Computed values

LAK gives MoMnTa8 (P-1, triclinic) a near-Fermi-level density of states (DOS, window half-width ≈ 0.4 eV) of 0.815 states/eV per atom.